DFT results

## CaLa$_{2}$CBi (space group No. 123), neutral Bi$_{Ca}$ center, 30 atoms per supercell, pure elements as reference
r²SCAN results
formation energy: 0.16 eV

## SnMg$_{6}$O$_{8}$ (space group No. 225), Cu$_{Mg}$ center, 1 out of 24
PBEsol+SOC results
net spin moment of the cell: 0.997 μB
largest spin moment on one atom: 0.597 μB
largest orbital moment on one atom, in size: 0.045 μB

## ZnTi$_{2}$O (space group No. 63)
SevenNet-l3i5 (machine-learned potential) results
volume: 13.1 Å³/atom

## In2Ga5PAs6 (space group Cm), Si substituting for As (site 1 of 6), 1 in 18
r²SCAN results
remark: doubtful
substitution energy: 1.50 eV

## Al$_{3}$PdTa$_{2}$ (space group No. 194), neutral V$_{Al}$ center, periodic cell with 36 atoms
HSE06 results
density of states within about 0.4 eV of the Fermi level: 0.377 states/eV per atom

## wolframite-type scandium tantalate (space group No. 13), Te$_{Sc}$ center, 1 out of 8
r²SCAN results
net spin moment of the cell: 1 μB
largest spin moment on one atom: 0.254 μB

## In$_{3}$BiTe$_{6}$ (space group No. 11), two-dimensional (2D) nanosheet, layer count 1
r²SCAN results
remark: doubtful: it includes the strain energy of another functional's geometry
formation energy: -0.30 eV/atom

## TbNi2Si2 (space group I4/mmm)
r²SCAN results
density of states within about 0.2 eV of the Fermi level: 1.554 states/eV per atom
spin polarisation near the Fermi level: -66.98 %
largest spin moment on one atom: 5.935 μB

## PbClI (space group No. 156), two-dimensional (2D) nanosheet, 2-layer stack
vdW-DF-cx results
remark: doubtful
ionization potential: 6.20 eV

## CoTlF$_{6}$ (space group No. 148)
r²SCAN results
lattice constant a: 5.113 Å
lattice constant c: 14.23 Å

## TiTl$_{2}$LiCl$_{6}$(10$\bar{1}$0) surface (space group No. 148), d$_{slab}$ = 4.0 Å
LDA results
remark: doubtful: the smearing may have much effect on the result
ionization potential: 3.90 eV

## In$_{5}$P$_{3}$Sb$_{2}$(100) surface (space group No. 5), d$_{slab}$ = 14.5 Å
r2SCAN+D3(BJ) results
ionization potential: 4.53 eV

## CdMgSeTe (space group No. 160), Bi$_{Cd}$ center, 1 out of 16
r2SCAN+rVV10 results
remark: doubtful: the moment doesn't fit the electron count, so bands are partly filled on this k-mesh
net spin moment of the cell: 0.750 μB
largest spin moment on one atom: 0.223 μB

## thallium molybdate (space group No. 5), vanadium replacing molybdenum, 1 out of 4
AM05 results
net spin moment of the cell: 0.999 μB
largest spin moment on one atom: 0.305 μB

## NiYP$_{2}$ (space group No. 119)
HSE06 results
theoretical band gap: 0.00 eV

## CaAgAsO4 (space group I-4), (100) surface, 13.9 Å film
r²SCAN results
remark: doubtful: it includes the strain energy of another functional's geometry
surface energy: 0.55 J/m2